Simulation summary

We ran r²SCAN with HSE06 band edges on Gd on Zn's site in Zn2SeS in P3m1 (site 1a at 0 0 0, in the growth that favours it most) and found that its formation energy with Fermi level at valence band top (charge +1) is -0.44 eV and its formation energy with Fermi level at valence band top (charge 0) is 2.18 eV.
We ran r²SCAN with HSE06 band edges on Cr<sub>W</sub> in gamma-WBi<sub>2</sub>O<sub>6</sub> (in the growth that favours it most) and found that its formation energy with Fermi level at valence band top (charge 0) is 1.11 eV, its formation energy with Fermi level at valence band top (charge -1) is 3.04 eV, its formation energy with Fermi level at valence band top (charge -2) is 5.06 eV, its formation energy with Fermi level at valence band top (charge -3) is 7.16 eV and its formation energy with Fermi level at valence band top (charge -4) is 10.32 eV.
When Al on Sc's site in Sr6Sc2Al4O15 in C2 (in the growth that favours it most) is calculated with r²SCAN with HSE06 band edges (remark: further charges may be stable), the formation energy with Fermi level at valence band top (charge +1) is -0.33 eV and the formation energy with Fermi level at valence band top (charge 0) is 0.72 eV.
When Al<sub>Ge</sub> in BaGeO<sub>3</sub> in P2<sub>1</sub>2<sub>1</sub>2<sub>1</sub> (in the growth that favours it most) is calculated with r²SCAN with HSE06 band edges, the formation energy with Fermi level at valence band top (charge 0) is 2.10 eV and the formation energy with Fermi level at valence band top (charge -1) is 3.73 eV.
When Ni on Ta's site in Ca2Ta2O7 in C2/m (in the growth that favours it most) is calculated with r²SCAN with HSE06 band edges (remark: further charges may be stable), the formation energy with Fermi level at valence band top (charge +2) is 1.22 eV.
When Al<sub>In</sub> in In<sub>2</sub>O<sub>3</sub> in Pbcn (in the growth that favours it most) is calculated with r²SCAN with HSE06 band edges (remark: further charges may be stable), the formation energy with Fermi level at valence band top (charge 0) is 1.10 eV.
We ran r²SCAN with HSE06 band edges on Fe<sub>Te</sub> in AgAsTeO<sub>6</sub> in P-31c (in equilibrium with the phases into which the crystal would decompose) (remark: further charges may be stable) and found that its formation energy with Fermi level at valence band top (charge 0) is 2.54 eV, its formation energy with Fermi level at valence band top (charge -1) is 2.63 eV and its formation energy with Fermi level at valence band top (charge -2) is 4.98 eV.
We ran r²SCAN with HSE06 band edges on Al<sub>Ge</sub> in TiGe<sub>2</sub>O<sub>6</sub> in C2/c (in the growth that favours it most) and found that its formation energy with Fermi level at valence band top (charge +2) is 0.11 eV, its formation energy with Fermi level at valence band top (charge 0) is 2.06 eV and its formation energy with Fermi level at valence band top (charge -1) is 3.62 eV.
We ran r²SCAN with HSE06 band edges on Sb<sub>Sn</sub> in dolomite-type MgSnB<sub>2</sub>O<sub>6</sub> (in the growth that favours it most) and found that its formation energy with Fermi level at valence band top (charge 0) is 1.27 eV.
We ran r²SCAN with HSE06 band edges on N<sub>i</sub> in InMg<sub>2</sub>PN<sub>4</sub> in Pmn2<sub>1</sub> (in equilibrium with the phases into which the crystal would decompose) and found that its formation energy with Fermi level at valence band top (charge +3) is 1.78 eV.
We ran r²SCAN+rVV10 with HSE06 band edges on F<sub>O</sub> in WO<sub>2</sub>Cl<sub>2</sub> in Pmc2<sub>1</sub> (site 2a at 0 0.49 0.48, in equilibrium with the phases into which the crystal would decompose) (remark: further charges may be stable; Its formation energy is below zero at every Fermi level, so either the crystal takes up this defect in bulk, or a competing phase that would limit it isn't listed) and found that its formation energy with Fermi level at valence band top (charge 0) is -0.25 eV.
When Ge<sub>Zn</sub> in wurtzite ZnO in P6<sub>3</sub>mc (in the growth that favours it most) is calculated with r²SCAN with HSE06 band edges (remark: further charges may be stable), the formation energy with Fermi level at valence band top (charge +1) is -1.66 eV and the formation energy with Fermi level at valence band top (charge 0) is 0.83 eV.
When O<sub>N</sub> in MoMgN<sub>2</sub> in P6<sub>3</sub>/mmc (in the growth that favours it most) is calculated with r²SCAN with HSE06 band edges (remark: further charges may be stable), the formation energy with Fermi level at valence band top (charge +1) is 0.77 eV.
We ran r²SCAN with HSE06 band edges on C<sub>O</sub> in anatase (TiO<sub>2</sub>) (in the growth that favours it most) (remark: further charges may be stable) and found that its formation energy with Fermi level at valence band top (charge +4) is -8.79 eV, its formation energy with Fermi level at valence band top (charge +2) is -1.97 eV, its formation energy with Fermi level at valence band top (charge +1) is 0.98 eV, its formation energy with Fermi level at valence band top (charge 0) is 4.13 eV, its formation energy with Fermi level at valence band top (charge -1) is 7.18 eV and its formation energy with Fermi level at valence band top (charge -2) is 9.79 eV.
When Al<sub>Sn</sub> in SnSr<sub>2</sub>O<sub>4</sub> in Cmce (in the growth that favours it most) is calculated with r²SCAN with HSE06 band edges (remark: further charges may be stable), the formation energy with Fermi level at valence band top (charge 0) is 1.09 eV.
When Mg on Cu's site in Cu2CdSiSe4 in Pmn21 (in the growth that favours it most) is calculated with r²SCAN with HSE06 band edges (remark: further charges may be stable), the formation energy with Fermi level at valence band top (charge -1) is 3.57 eV.